Computed values

compound; space group; system; functional; remark; result
rhombohedral KLi₂LaI₆; R3, rhombohedral; -; BLYP+D3(BJ); -; computed band-gap energy 2.5 eV
tetragonal RbMgBi; P4/nmm, tetragonal; neutral V_Rb, 24-atom supercell, referenced to the pure elements; BLYP; doubtful: it includes the strain energy of another functional's geometry; defect formation enthalpy ΔH_f 1.1 eV
hexagonal Mg₃Pt₃Al₂; P6₃/mcm, hexagonal; In_Mg, 1 in every 12 substituted; r²SCAN; -; "unit cell dimension a 7.615 Å; c 5.255 Å; mean distance between the dopant and its 15 nearest neighbours 3.105 Å; lattice volume change on a per-atom basis 0.387 %"
tetragonal Ti₄Pt₃NiGe₄; P-4m2, tetragonal; Sb_Ge (4-fold site), 1 in every 16 substituted; PBEsol; -; ΔE_sub 0.8 eV
orthorhombic LaPtGe₂(0 0 1) slab; Cmcm, orthorhombic; d_slab = 11.0 Å; SG4; -; work function Φ 3.7 eV
RbScO2; I-42d; (110) surface, 6.3 Å film; PBEsol; -; CBM depth below vacuum 1.6 eV
cubic SrTiO3; Pm-3m; Ir substituting for Sr, 1 in 8; AM05; doubtful: it includes the strain energy of another functional's geometry; ΔE_sub 11.9 eV
monoclinic Nb₈V₂Mo(0 0 1) slab; C2/m, monoclinic; d_slab = 10.6 Å; r2SCAN+D3(BJ); -; computed band-gap energy 0.0 eV
orthorhombic ordered Ir₂Si₀.₅Ge₀.₅; Pmn2₁, orthorhombic; -; HSEsol+SOC; -; average DOS within approximately ±0.4 eV of the Fermi level 0.371 states/eV per atom
monoclinic tellurium disulfide; C2, monoclinic; 2D sheet, thickness 1 layer; LDA; -; CBM effective mass 0.62 m₀
VPt3; Pm-3m; Hf substituting for V, 1 in 8; PBEsol+DMFT; -; "highest long-lived on-site d-electron moment in the paramagnetic (PM) phase 1.442 μB; highest instantaneous on-site magnetic moment of the d electrons 2.249 μB"
Ba5SrS5O; Cm; -; r2SCAN+D3(BJ)-ATM; -; volume per atom 30 Å³/atom